At the PBE0-D3(BJ)/SMD//B3LYP-D4 level, the oxidative attack of H2O2 on the Ge–Si bond of the GeH(OH)2–SiH3 cluster model of SiGe in water (3 further explicit waters, etchant at 1 mol/L, multistep oxidation) (remark: this method missed its lab check; the change with temperature is unreliable; ωB97M-V's barriers for Ge and SiGe are far above those from measured etch rates) shows a log10 of the pseudo-first-order Eyring rate constant per bond in s⁻¹ at 80 °C and 1 mol/L etchant of -1.3.